amorphous SiO2 with 4.1 OH per nm², C atom (bonded to 3 H and Al; C-Al 1.96 Å; one of 2 alike) of intact adsorbed AlMe3, coverage 0.69 per nm²; PBEsol ΔSCF on r2SCAN+rVV10 geometries (remark: not checked against measurements; one small patch, and a learned potential made the glass; the surface is metastable, as it has a lower form; at best metastable, as a reacted form is lower); C 1s core-electron binding energy shift (ΔCEBE) relative to C attached to 3 H and Al in an isolated Al(CH3)3 molecule -1.37 eV
stack of amorphous Al2O3 on ZnO(11-20), interface index 1; r2SCAN (remark: one small model of the interface; the same calculation in HSE06 missed its lab check); VBO, ZnO relative to a-Al2O3, E_v(ZnO) − E_v(a-Al2O3) -0.16 eV; conduction band offset, E_C(a-Al2O3) − E_C(ZnO) 3.30 eV
amorphous InGaZnO4 quenched at 270 K/ps, O atom (neighbours Ga at 1.85 Å (which has 5 O), In at 2.09 Å (6 O), In at 2.11 Å (5 O); 2.78 Å from the defect) at an O vacancy holding two H (charge 0; as two H on metals; the missing O was bonded to 2 In and 2 Zn; nearest metals Zn at 1.8 Å, Zn at 2.0 Å, In at 2.2 Å, Ga at 3.4 Å and Ga at 3.5 Å); r2SCAN ΔSCF (remark: not checked against measurements; a learned potential made the glass; includes a lasting rearrangement of the glass); O 1s BE shift vs. mean O BE of the defect-free film -0.76 eV
Hf0.5Zr0.5O2 in the polar orthorhombic Pca2_1 structure with La replacing 6.25% and Ga replacing 6.25% of the cations, charge-balanced by vacancies on 3.12% of the O sites, mechanically free, single SQS configuration Hf14Zr14La2Ga2O62, uniform polarization flip, spacer layers turn polar and polar layers turn into spacers; PBEsol (remark: not checked against measurements); switching barrier E_b 24.4 meV per formula unit; energy of the polarization-reversed state with respect to the starting state, for a fixed dopant arrangement 10.1 meV per formula unit; switched charge density along c divided by two (P_s) 43.4 μC/cm2
Si(001)-2×1 with all other surface sites capped by H, band of the symmetric Si-H stretch of SiH3 bonded to Si (one mode per cell) at the reacting site after the step Si2H6(g) → Si2H5* + H* (at the two atoms of one dimer (bare Si and bare Ge)), lateral cell size 2.4 nm²; rev-vdW-DF2 (remark: the product may have lower forms); band position (harmonic approximation) 2128 cm⁻¹
a-HfO2 (6.7 OH/nm²), tetrakis(dimethylamido)hafnium adsorbed on a full inhibitor layer of hexamethyldisilazane (bound by SiMe3(NHSiMe3) + H* → SiC3H9* + SiC3H11N; 2.5 per nm²), lateral cell area: 1.19 nm²; optB88-vdW//r2SCAN+rVV10 (remark: not checked against measurements; one patch of a glass that a learned potential made); E_ads of the molecule (negative = bound) -1.07 eV
GaN (wurtzite), Lu content 16.7% of cation sites, (0001) film, ε_xx = ε_yy = -2%, single SQS cell (Ga40Lu8N48); PBEsol (remark: not checked against measurements); basal-plane static dielectric constant at fixed strain 10.24; static dielectric constant along c at fixed strain 11.73
clean (2×2)-reconstructed AlN(0001) with aluminum adatoms, reaction GeH4(g) → GeH3* + H* (dissociative adsorption; GeH3 goes to the Al rest atom and H to the Al adatom) at an adatom and the nearest rest atom (bare Al and bare Al), 1.00 nm² slab cell; transition-state theory on RPBE//r2SCAN+rVV10 (remark: r2SCAN+rVV10 missed its lab check on barriers; one fragment hasn't reached its own site); lg(r/s⁻¹) per free surface site, gas → TS, 1 Torr, 1100 °C 2.1; lg(r/s⁻¹) per free surface site, gas → TS, 1 Torr, 1350 °C 2.3; lg(r/s⁻¹) per free surface site, gas → TS, 1 Torr, 1600 °C 2.5
SiHF* → SiH* + F* on Rh(111); rev-vdW-DF2 (remark: not checked against measurements); reaction energy with each species adsorbed separately 1.00 eV
6-atom platinum nucleus on the clean distorted cubic TaN(100) surface, lowest-energy structure found, unreacted with the surface; r2SCAN+rVV10 (remark: this method missed its lab check; the slab's magnetism may be an artefact; a soft, vacancy-free slab, unlike the real crystal); formation energy per metal atom (reference: bulk metal) 0.24 eV; average energy per atom needed to remove all atoms of the cluster from the surface to vacuum as free atoms 5.87 eV; ΔE of fission into supported clusters of size 3 and 3 1.73 eV
gaseous SnCl(NH2)2, name: diamidochlorotin; ωB97M-V//ωB97X-D3(BJ); Sn 5p weight in the excess-electron MO of the relaxed anion 35 %; Sn 5s weight in the excess-electron MO of the relaxed anion 29 %; N 2p weight in the excess-electron MO of the relaxed anion 18 %; Cl 3p weight in the excess-electron MO of the relaxed anion 10 %; r.m.s. radius of the attached electron's orbital in the geometry-optimised anion 2.0 Å
MoI3* → MoI2* + I* on the Si-terminated Mo3Si(110) surface; harmonic transition-state theory on optB88-vdW//rev-vdW-DF2 (remark: the same calculation in rev-vdW-DF2 missed its lab check on barriers); 200 °C forward rate constant, log10(k/s⁻¹) 9.8; 300 °C forward rate constant, log10(k/s⁻¹) 10.2; 400 °C forward rate constant, log10(k/s⁻¹) 10.5; lg(k_rev/s⁻¹) at 300 °C, site-normalised, unit coverages 11.2